We ran optB88-vdW+U on C4Cl3CoO4Pb in R3 and found that its theoretical smallest valence-to-conduction band gap at the same k-point is 2.291 eV. We ran r²SCAN on LaSrAsSe in C2 and found that its hole effective mass (harmonic mean over directions) is 0.413 m_e and its ΔE relative to the R3m configuration is 9.161 meV atom⁻¹. When Mo2O3 in R-3c (+2% uniaxial strain along [11-20]) is calculated with GGA-PBEsol, the electronic DOS in a window of about ±0.2 eV centered on the Fermi energy is 0.161 states/eV per atom, the E_strain is 3.767 meV atom⁻¹ and the uniaxial stress σ (positive in tension) is 5.818 GPa. We ran HSE on tetragonal perovskite strontium tin oxide (biaxial ε_∥ = +1.5%, (001) plane) (remark: doubtful) and found that its hole effective mass (harmonic mean over directions) is 1.645 m_e. When Cd3MgS3Se in Pmm2 is calculated with GGA-PBEsol, the theoretical band gap E_g is 0.00 eV. We ran GGA-PBEsol on Hf3Ta4TiSi4 in Amm2 (+2% biaxial strain in the (001) plane) and found that its atomic volume is 17.0 Å^3/atom. We ran r²SCAN on Ti2W5 in Fmmm and found that its electronic DOS in a window of about ±0.2 eV centered on the Fermi energy is 0.845 states/eV per atom. We ran PBEsol+SOC on B2 plutonium selenide and found that its electronic DOS in a window of about ±0.2 eV centered on the Fermi energy is 1.906 states/eV per atom, its largest local magnetic moment (spin contribution) is 5.237 μB and its highest atom-resolved orbital moment m_L in absolute value is 2.208 μB. We ran GW (G₀W₀@HSE06) on CrSbF6 in R-3 and found that its theoretical band gap E_g is 6.01 eV. We ran HSE on TiMgCl6 in R-3 and found that its atomic volume is 23.2 Å^3/atom. We ran HSE on ScIrFeB2 in I-4m2 and found that its ΔH_f is -0.61 eV atom⁻¹. When Lu4ZrSn3O14 in R-3m (on the lattice of Lu4Sn3GeO14) is calculated with r²SCAN, the effective mass of electrons is 0.43 m_e. When Si3As4 in P-43m (uniaxial strain ε = -1.5% along [111]) is calculated with PET-MAD-S 1.6 (machine-learned potential), the atomic volume is 21.7 Å^3/atom. When LiNaGe2Cl6 in R3 is calculated with GGA-PBEsol (remark: doubtful), the atomic volume is 25.3 Å^3/atom. We ran HSE12s on InRu4Nb3 in R-3m and found that its atomic volume is 15.5 Å^3/atom. We ran SCAN on NiGe (nickel monogermanide) in P213 and found that its electronic DOS in a window of about ±0.2 eV centered on the Fermi energy is 0.384 states/eV per atom. We ran r²SCAN on PbInTi4N2 in P-6m2 and found that its ΔH_f is -1.13 eV atom⁻¹. We ran r²SCAN on Ga2AlBN4 in P-6m2 and found that its theoretical smallest valence-to-conduction band gap at the same k-point is 1.485 eV. When AlCd2NS2 in Cmc21 is calculated with evGW0@PBEsol, the theoretical smallest valence-to-conduction band gap at the same k-point is 2.608 eV. We ran GGA-PBEsol on Zn5Pb2S7 in R3m (remark: without LO-TO splitting) and found that its highest phonon wavenumber at q = 0 (without LO–TO splitting) is 338 cm^-1. We ran HSE on double perovskite OsCuBa2O6 (biaxial ε_∥ = -4.5%, (001) plane) (remark: doubtful: the run may have ended in a false, metastable or unconverged electronic or spin state) and found that its largest local magnetic moment (spin contribution) is 1.308 μB. When Mo3Rh4Co in Cmm2 is calculated with GGA-PBEsol, the lowest ω_opt(Γ) (< 0 if imaginary) is 81.36 cm^-1. We ran GGA-PBEsol on GaHg2CsTe4 in I222 and found that its hole effective mass (harmonic mean over directions) is 0.737 m_e, its Hill shear modulus is 7.25 GPa, its E_VRH is 18.63 GPa, its Poisson's ratio (Voigt–Reuss–Hill average) is 0.284 and its polycrystalline P-wave velocity is 1.968 km/s. We ran DD-r2SCANH on AgCNTe in Pnnm and found that its theoretical smallest valence-to-conduction band gap at the same k-point is 3.295 eV and its median ħω of optical transitions is 6.956 eV. We ran BLYP on InTlB2O6 in R-3 (-3% equibiaxial strain in (11-20), other strain components zero) and found that its theoretical band gap E_g is 2.10 eV. When In2AgAu9 in I4/mmm (I4/mmm-type order, 67% pairs of dissimilar atoms) is calculated with GGA-PBEsol, the electronic DOS in a window of about ±0.4 eV centered on the Fermi energy is 0.326 states/eV per atom and the ΔE relative to the P4/mmm configuration is -3.434 meV atom⁻¹. We ran GGA-PBEsol on YHfCoGe2 in I-4m2 and found that its electronic DOS in a window of about ±0.2 eV centered on the Fermi energy is 0.696 states/eV per atom, its DOS spin polarization near E_F is 15.55 % and its largest local magnetic moment (spin contribution) is 0.238 μB. When HfMo5 in Cmmm (on the lattice of VMo5) is calculated with r2SCAN+rVV10, the electronic DOS in a window of about ±0.2 eV centered on the Fermi energy is 0.417 states/eV per atom. We ran r2SCAN-L on CaScAg2Ge2 in P-3m1 and found that its electronic DOS in a window of about ±0.2 eV centered on the Fermi energy is 0.417 states/eV per atom. We ran HSE on stannite copper cadmium tin sulphide and found that its theoretical band gap E_g is 1.24 eV. Experimentally, it has a band gap of 1.4 eV (tetragonal). We ran GGA-PBEsol on AgAuLa2Mg4 in Amm2 (biaxial ε_∥ = +1.2%, (010) plane) and found that its electronic DOS in a window of about ±0.4 eV centered on the Fermi energy is 0.664 states/eV per atom, its E_strain is 1.055 meV atom⁻¹ and its mean in-plane stress (negative in compression) is 0.607 GPa. When CdMoSr2O6 in Fm-3m is calculated with r2SCAN+D3(BJ), the ΔH_f is -2.48 eV atom⁻¹.